Calculated properties

## CH₃OH(ads) → CH₃O(ads) + H(ads) on Ir(111) at a CO precoverage of 7.8 nm⁻², 1.03 nm² cell
harmonic transition-state theory on rev-vdW-DF2 results
remark: this method missed its lab check on clean surfaces' barriers; the layer rearranges into a higher form than its reference, and a lower one may exist
lg(k_fwd/s⁻¹) at 200 °C: 6.5
lg(k_fwd/s⁻¹) at 300 °C: 7.5
lg(k_fwd/s⁻¹) at 400 °C: 8.3
common logarithm of the rate constant of the back reaction in s⁻¹ per site, at 300 °C and unit coverages: 8.6
log₁₀ of the reaction probability per gas-surface collision at 300 °C, without blocking by the layer: -6.2

## fluorinated monoclinic-phase HfO₂(1̄11) in a rearranged configuration with surface fluorine, at an adsorbed HF loading of 6.1/nm², removal of one surface atom as HfF4(g), 1.31 nm² cell
rev-vdW-DF2//r2SCAN+rVV10 results
remark: not checked against measurements; a rebuilt layer, which a real surface needn't reach; an upper bound
ΔE_removal at the most favorable site found, with any ligands drawn from the surface: 2.04 eV

## diffusion of the pair of substitutional S and a vacancy on Si sites along the (103)[010] symmetric tilt grain boundary in C11b WSi2
DFT-PBEsol results
remark: not checked against measurements
migration activation energy Ea,m parallel to [010]: 1.83 eV
migration activation energy Ea,m parallel to [3̄01]: 2.08 eV
migration barrier along the easiest direction, referenced to bulk: 0.61 eV
migration barrier in the easiest direction minus the bulk's, plus the segregation energy: -0.51 eV

## surface dissociation step CH₃CHCH₃* + * → CH₃CHCH₂* + H* on N/Ti-terminated TiN(100)
rev-vdW-DF2 results
remark: not checked against measurements
ΔrE for separately adsorbed species: 0.74 eV

## thermal ALD of Mo on Mo(110) from MoHCp(CO)3, then HCHO, doses: 10 Pa for 2 s then 100 Pa for 10 s, with 5 s purges
a mean-field microkinetic model on optB88-vdW//rev-vdW-DF2 (worse than guessing on published processes) results
remark: this model missed its lab check; the model has no sink for the precursor's carbon, so any that stays limits growth; saturation is unsure, as dense layers rebuild the surface; no growth of Mo, with solid C favoured; that may be false, as this functional puts deposition too far uphill
net per-cycle Mo growth at 400 °C: 0.00 atoms/nm²

## the aqueous cleavage of the Si-N bond of Si(NH2)3-NHSi(OH)3 (a cluster model of silicon nitride) by HF with H3O⁺, 3 further explicit waters, etchant at 1 mol/L, its parts already together, associative path
LC-ωPBE-D3(BJ)/SMD//B3LYP-D4 results
remark: this method missed its lab check; in ωB97M-V/SMD it lies below a neighboring minimum, so is no barrier from that side
Gibbs free energy change at 25 °C from the separated reactants to transition state 4 (in which 2 H transfers occur): -112.1 kJ/mol
ΔG of the sixth saddle point relative to separated reactants, transfer of H, 25 °C: -143.0 kJ/mol

## As substituting for Si at the Σ9 (221)[1-10] symmetric tilt grain boundary in diamond-cubic Si, substituting for Si 1.2 Å from the boundary plane, charge +1, one solute atom per 1.33 nm²
DFT-r2SCAN results
remark: not checked against measurements; no finite-size charge correction
solute segregation energy, referenced to a substitutional site in bulk Si (negative values favour segregation): -0.07 eV

## amorphous In-Ga-Zn oxide (In:Ga:Zn = 1:2:1), Ga atom (bonded to 4 O; 3.84 Å from the defect) at an O vacancy holding one H (charge +1; as H on metal; the missing O was bonded to 2 In and 1 Ga; nearest metals Ga at 1.9 Å, In at 2.3 Å, In at 2.3 Å, Zn at 3.0 Å and In at 3.7 Å)
DFT-r2SCAN results
remark: not checked against measurements; a learned potential made the glass; without the cell's charged background, about 0.2 eV higher per unit of positive charge; with the core hole its sign may differ
initial-state Ga 1s core-level shift (CLS) from the mean Ga binding energy in the defect-free film: 0.25 eV
initial-state Ga 1s core-level binding energy shift relative to the same atom in the defect-free structure: 0.20 eV

## P6_3mc InN with a substitutional Se_N concentration of 8.9×10²⁰ cm⁻³ (2.78% of N sites), periodic array of neutral dopants, at the undoped r2SCAN lattice, no spin-orbit coupling
TASK on r2SCAN geometries results
remark: not checked against measurements
EF relative to the CB edge (undoped host, equal number of excess electrons, jellium countercharge): 1.546 eV

## bare Ru(0001), band of the symmetric Ru-N stretch of N bonded to two C and two Ru (mixed with the motion of the slab's own bonds; one mode per cell) at the reacting site before the step NMe2* → NMe* + CH3* (earlier: NMe2 is adsorbed alone), 1.0 nm² cell
r2SCAN+rVV10 results
remark: not checked against measurements
IR intensity per cell with the field normal to the surface: 1.5 km/mol

## the aqueous oxidation of the Si-Si bond of SiF3-SiH2PH2 (a cluster model of phosphorus-doped silicon) by HO2⁻, 3 further explicit waters, etchant at 1 mol/L, multistep oxidation
ωB97M-V/SMD//B3LYP-D4 results
remark: this method missed its lab check
ΔE_elec of the reactant complex vs. separated reactants: -32.9 kJ/mol
electronic energy change on forming the intermediate adduct from the isolated reactants: -124.0 kJ/mol
electronic energy of the second transition state relative to the separated reactants (2 Si-O bonds form, Si-Si breaks, O-O breaks and H transfer): -79.6 kJ/mol
ΔE_elec of the product complex vs. separated reactants: -683.2 kJ/mol

## second transition state in the aqueous cleavage of the Si-Si bond of SiF3-SiH2PH2 (a cluster model of phosphorus-doped silicon) by F⁻, 3 further explicit waters, etchant at 1 mol/L, associative path; at this point: Si-O forms
ωB97M-V/SMD//B3LYP-D4 results
WBI(Si–Si_leaving): 0.85
IAO partial charge of the central Si: 1.68 e
IAO-derived partial atomic charge on the Si being displaced: 0.26 e
Wiberg bond order (WBO) of the forming silicon–oxygen bond: 0.14

## orthorhombic PbZrO₃, substitutional F on the O site, on the 4g site with 2 Zr + 1 Pb neighbours at a mean 2.21 Å
r2SCAN with HSE06 band edges results
remark: the carriers may be the host's own; the host's gap is unsure; the carriers probably lie mostly on the host's atoms; this method missed its lab check
(+1/-1) defect level above the top of the valence band: 3.56 eV
(+1/-1) defect level below the bottom of the conduction band: 0.30 eV

## Ge vacancy near the SiO₂ interface with fully relaxed (001)-oriented Si₀.₂₅Ge₀.₇₅, 2.1 Å into the Si0.25Ge0.75 from interface 2, at a site bonded to 2 Ge + 2 Si, Fermi level at the VBM of Si0.25Ge0.75, against Ge
DFT-r2SCAN results
remark: one site in one model; not converged with the cell's size; not checked against measurements
defect formation energy in charge state +1: 3.01 eV
defect formation energy in charge state 0: 2.60 eV

## diamond-cubic Ge in Fd3̄m, S substitutional complexed with an O interstitial, at the measured lattice, charge +1, spin 1/2, about C1 symmetry
DD-PBE0 on HSE06 geometries results
net unpaired spin on all germanium atoms combined: 0.92 electrons
net unpaired spin on all oxygen atoms combined: 0.01 electrons
net unpaired spin on all sulfur atoms combined: 0.07 electrons

## second intermediate in the aqueous cleavage of the Si-Si bond of Si(OH)-Si at a corner of a ten-atom cage cut from silicon and capped with H, as on a (111) face (a cluster model of silicon) by HF2⁻ with NH4⁺, 3 further explicit waters, etchant at 1 mol/L, its parts already together, associative path; at this point: with the bond broken and a new group on the center
B3LYP-D4/C-PCM results
Si–Si distance to the leaving group: 3.007 Å
new-bond length d(Si–F): 1.699 Å
angle of the new bond relative to the bond to the leaving group: 175 degrees

## S2 Zr1 in P3̄m1, 1T polytype, in shear on (0001) along [2-1-10], other stresses relaxed
r2SCAN+rVV10 results
remark: the indices depend on the axes' setting, which may be turned 180° about c from the usual one
Zr-S bond length (most elongated bond of this type) under a shear strain of 8.7%: 2.566 Å
Zr-S bond length (most elongated bond of this type) under a shear strain of 9.6%: 2.566 Å
Zr-S bond length (most elongated bond of this type) under a shear strain of 10.5%: 2.566 Å
Zr-S bond length (most elongated bond of this type) under a shear strain of 14%: 2.565 Å

## amorphous multicomponent oxide with In, Ga and Zn cations in a mole ratio of 3:1:2, O atom (bonded to 1 In and 2 Ga; 2.83 Å from the defect) at an O vacancy with one H 2.8 Å away (charge -1; as H on metal; the missing O was bonded to 2 In, 1 Ga and 1 Zn; the metals nearest to the vacant site are In at 1.5 Å, In at 2.1 Å, Zn at 2.2 Å, Ga at 2.2 Å and Ga at 3.4 Å)
DFT-r2SCAN results
remark: not checked against measurements; a learned potential made the glass; metals trap two of the electrons, and in HSE06 such forms are almost never as stable as charge +1; without the cell's charged background, about 0.2 eV higher per unit of positive charge; with the core hole its sign may differ
initial-state O 1s core-level shift (CLS) from the mean O binding energy in the defect-free film: 0.14 eV
initial-state O 1s core-level binding energy shift relative to the same atom in the defect-free structure: -0.05 eV

## ordered Mg₀.₅Zn₀.₅Se in P4̄m2, substitutional Ru on the Mg site, an ordered alloy
DD-RSH-CAM results
nearest-neighbour Ru–Se distance, charge state -1: 2.57 Å
Ru dopant offset from the lattice site at q = -1: 0.01 Å

## alpha-Al₂O₃ in R3̄c, substitutional F on the O site complexed with an O vacancy defect, net spin 0 μB at charge +1 and 1 μB at charge 0, in a metastable form at charge +1
HISS results
remark: such barriers missed their lab check, and real ones can be far lower
Marcus barrier for conduction-band electron capture by the +1 charge state: 0.00 eV

## TiO₂/GeO₂ superlattice (anatase structure, (001) orientation), 2 and 1 cation planes in turn, stress-free, space group C2/c, the ideal anatase cell's axes a ≤ b, single domain at 0 K and fixed strain
r2SCAN+rVV10 with PBEsol's Born charges and ε∞ results
remark: this method missed its lab check
Tr(ε_static)/3: 23.2
out-of-plane εs: 15.7
static relative permittivity along the a axis: 27.0
total (electronic + ionic) dielectric constant along b: 27.0
zero-frequency relative permittivity for E ∥ c: 15.7

## amorphous In-Zn-O with In:Zn = 5:1, In atom (bonded to 5 O; to 6 O without the defect; 2.38 Å from the defect) at an O vacancy (charge +2; the missing O was bonded to 3 In; nearest metals In at 2.3 Å, In at 2.4 Å, In at 2.4 Å, In at 3.2 Å and In at 3.5 Å)
DFT-r2SCAN results
remark: such values missed their lab check, which had only other elements; a learned potential made the glass
¹¹⁵In nuclear quadrupole coupling constant (C_Q): 220 MHz
η (EFG): 0.85

## gaseous LaCl3(PH3), name: trichloro(phosphine)lanthanum
binary-encounter-Bethe (BEB) theory on G0W0 levels//ωB97X-D3(BJ) results
remark: not checked against measurements
total electron-impact ionization cross section at 12 eV: 0.720 Å²
total electron-impact ionization cross section at 15 eV: 4.22 Å²
total electron-impact ionization cross section at 20 eV: 9.42 Å²
total electron-impact ionization cross section at 30 eV: 15.9 Å²
total electron-impact ionization cross section at 50 eV: 20.6 Å²
total electron-impact ionization cross section at 70 eV: 21.1 Å²

## amorphous SiOₓ with x = 1.5 (modelled as Si44O66), reaction Si-O + NH3 → Si-NH2 + H-O of one molecule with one Si-O bond, at one 1.61 Å bond picked as typical, with the attacked Si bonded to 4 O, and the leaving O to 2 Si at an angle of 165° to the bond
rev-vdW-DF2 on r2SCAN+rVV10 geometries results
remark: barely checked against measurements; the glass is a bond-switching model; other bonds change too; probably about 0.2 eV too low, to judge by coupled cluster on molecules; includes the molecule's move from another atom, where it may react more easily
Ea (from the molecule's lowest state next to the bond): 2.54 eV

## ferroelectric Pca2_1 Hf₀.₅Zr₀.₅O₂(001) film sandwiched between Ti-terminated TiN(111) electrodes under short-circuit conditions, 8 cation planes thick, ordered alloy, rock-salt TiN strained to fit the film, abrupt single-domain model, polarization counted from cubic fluorite
PBEsol on r2SCAN+rVV10 geometries results
remark: the same calculation in r2SCAN+rVV10 missed its lab check; includes any change in the interface's bonding
change in electron Schottky barrier height on polarization reversal (P away from minus toward the electrode): 0.47 eV

## SiH₃CH₃ on Si-terminated NiSi₂(111) with 7.8 preadsorbed CO per nm², 1.15 nm² cell
RPBE//rev-vdW-DF2 results
remark: the same calculation in rev-vdW-DF2 missed its lab check on clean surfaces; an adsorbed state may be short-lived; the layer has a lower arrangement that the search missed; the layer is metastable
adsorption energy ΔE_ads (exothermic negative): 0.37 eV
change in adsorption energy relative to the clean surface (positive = weaker binding): 0.23 eV

## cubic AlAs, substitutional Be on the Al site complexed with a H interstitial, charge 0, C3v symmetry, local vibrational mode: the 3rd highest of 5, a bend or wag of H across its bonds to As and Be, 2-fold degenerate
HSE06 at r2SCAN's lattice results
remark: may lie within the host's longitudinal optical band
vibrational wavenumber in the harmonic approximation using a cell with 64 sites and a single k point: 428 cm-1

## free monolayer of h-BN, one impact of a neutral 25 eV F atom, incident along the normal, aimed at a point 0.1 Å from the highest B atom, on a line that passes 0.10 Å from B at the top and 1.38 Å from N at the top, slab at 0 K
r2SCAN molecular dynamics results
remark: not checked against measurements; one trajectory, not a mean
energy along the normal that the reflected F lacks to escape: 0.73 eV
lateral kinetic energy of the reflected F (as it comes clear): 0.56 eV

## reaction of Hf(OH)₃-NHHf(OH)₃ (a model cluster for the oxidized hafnium nitride surface) with H₂O₂ in water that breaks the Hf–N bond without O–O cleavage, 3 further explicit waters, etchant at 1 mol/L, a path on which the metal first binds the new group
ωB97M-V/C-PCM//B3LYP-D4 results
remark: this method missed its lab check; includes the metal's uptake of water; the metal may hold too few waters; forms with a further bridge, which can be much lower, were left out
Gibbs free energy change at 25 °C from the separated reactants to transition state 1 (Hf-O bond-forming step): -171.8 kJ/mol
Gibbs free energy of the second intermediate (bond intact, new non-water ligand on the metal) relative to the separated reactants at 25 °C: -232.8 kJ/mol
third-intermediate free energy relative to infinitely separated reactants (non-water ligand added to the metal, bond still intact, T = 25 °C): -224.6 kJ/mol
relative Gibbs energy of TS4 (Hf-N bond breaking, 25 °C, separated reactants set to zero): -153.5 kJ/mol

## reaction Al(CH₃)₂Cl₂* + TiCl₃* → Ti(CH₃)Cl₃* + Al(CH₃)Cl₂* on the Al-terminated Al₃Ti(110) surface
r2SCAN+rVV10//rev-vdW-DF2 results
remark: the same calculation in rev-vdW-DF2 missed its lab check; may include the slab's own magnetism; the barrier may be too low, as DFT didn't follow the whole path; only an estimate, as no saddle converged
activation barrier from reactants adsorbed at infinite separation: 0.74 eV

## bare wurtzite ZnO(10-10), Cl atom (bonded to 2 Zn of the surface; Cl-surface Zn 2.20 to 2.52 Å) of the adsorbed product of the step TiCl3* → TiCl2* + Cl* (earlier: TiCl4 dissociates at its bond to Cl), coverage 0.75 per nm²
r2SCAN ΔSCF on r2SCAN+rVV10 geometries results
remark: its lab check passed, but had no case like this; the product may have lower forms
Cl 2p3/2 core ionization energy (relative to the vacuum level of the surface with no adsorbate, calibrated using one experimental peak): 203.90 eV

## the reaction O2* → 2 O* on Rh(211) precovered with 1.7 (Cp) per nm², 1.78 nm² cell
harmonic transition-state theory on RPBE//rev-vdW-DF2 results
remark: it may split as it lands; the search may have missed a lower arrangement of the layer
lg(k_fwd/s⁻¹) at 200 °C: 11.1
lg(k_fwd/s⁻¹) at 300 °C: 11.5
lg(k_fwd/s⁻¹) at 400 °C: 11.7